HSE predicts that Ni5CuAl4 [P4/mmm] has a minimum optical phonon frequency ω$_{min}$ at the Γ point (imaginary modes negative) of 94.54 1/cm.